With r2SCAN, we obtain for Si_Cu at the metastable Σ5 (310)[001] STGB in θ-CuAl2 (solute replacing Cu at 2.7 Å from the GB plane, coverage of 1 atom per 0.91 nm²) (remark: not checked against measurements) a solute segregation energy, referenced to a substitutional site in bulk CuAl2 (negative values favour segregation) of 0.07 eV.